Compound  System  Method  Remark  Result
amorphous SiO2 with 4.1 OH per nm²  band of the Si-O stretch of OH bonded to Si (mixed with the bend of OH bonded to Si; one mode per cell) at the reacting site after the step O-H* + Si(nPr)Cl3 → O-Si(nPr)Cl2* + HCl, 1.5 nm² cell  r²SCAN+rVV10  one small patch, and a learned potential made the glass; the product may have lower forms  mean length of the stretching bonds 1.627 Å; Cartesian force constant between the bond's two atoms (along the bond) 26.4 eV/Å²; share of the named motion in the band 36 %
H-covered Si(001)-2×1  band of the Ge-B stretch of BH2 bonded to two Ge (mixed with the skeletal bend at GeH bonded to B, Ge and two Si; the higher in wavenumber of 2 such; one mode per cell) at the reacting site after the step BH3(g) + H* → BH2* + H2(g) (at a surface Ge atom next to Ge), 2.4 nm² cell  rev-vdW-DF2  the product may have lower forms  mean length of the stretching bonds 2.000 Å